Formula, Space group, Case, Functional, Result
MnNi3 (0001) surface, "P6_3/mmc, hexagonal", 6.1 Å film, PBEsol, work function 4.98 eV
YMn2Ge2, I4/mmm, "neutral Ge vacancy, 25-atom cell", PBEsol+DMFT, largest lasting moment of a d shell in the paramagnet 3.485 μB; largest instantaneous moment of a d shell 3.645 μB